| Crystal | Space group | System | Method | (0/−) charge transition level above the VBM [eV] | (0/−) charge transition level below the CBM [eV] | expt. |
|---|---|---|---|---|---|---|
| wurtzite InP | P63mc | Zn on In's site | HSE06 hybrid DFT | 0.06 | 1.42 | InP (F-43m): defect level above the valence band 47 meV (for Zn, acceptor), defect level above the valence band 43 meV (for Zn, shallow acceptor binding energy) |